Computed values

1. Mo$_{3}$B$_{2}$ [P4/mbm], slab: large: DFT (r2SCAN) (remark: +3.26 eV on another face) E$_{ads}$(C) − E$_{ads}$(O) (r2SCAN) 3.52 eV